{"formula": "PdAuSn", "sg": "I4mm", "xc": "optB88-vdW", "density of electronic states g(E) within roughly 0.2 eV on either side of the Fermi level [states/eV per atom]": 0.385}
{"formula": "wurtzite BeO", "experiment": "band gap = 10.6 eV", "xc": "LDA", "calculated band gap Eg [eV]": 7.7}